First-principles data

| compound | system | functional | remark | ε(0/-1) − E_VBM, 4H-SiC [eV] |
|---|---|---|---|---|
| H atom in an interstitial position near the boundary between nitrided SiO2 and 4H-SiC polar faces | 4.9 Å into the 4H-SiC from interface 1, the Si face, (0001), of 4H-SiC against nitrided SiO2, bonded to 1 C + 1 Si at charge +1, bonded to 4 Si at charge -1 | TASK | one site in one model; a metastable level in HSE06; its depth differs with its charge; the same calculation in HSE06 missed its lab check | 0.72 |